PBEsol+U gives the (100) surface of TiSiO4 (space group Cmmm) (9.4 Å film) (remark: doubtful: it includes the strain energy of another functional's geometry) a specific surface energy of 1.0 J/m^2.

PBEsol gives the (11-20) surface of CdHgTe2 (space group P3m1) (4.6 Å film) a specific surface energy of 0.2 J/m^2.

r2SCAN gives the (0 1 0) face of CoMnP (space group Pnma, no. 62) (5.1 Å thick) (remark: doubtful: it includes the strain energy of another functional's geometry) a specific surface energy of 2.2 J/m^2.

As measured, Ag (Fm-3m) has a mean surface energy of 1.14 J/m² (crystal-vapour). PET-OMAD-S (machine-learned potential) gives the (11-20) surface of Ag (space group R-3m) (5.7 Å film) a specific surface energy of 1.2 J/m^2.